- TlFeO3 (space group R-3c), spins ferromagnetic: LAK (remark: doubtful: it includes the strain energy of another functional's geometry) ΔEf -1.2 eV/atom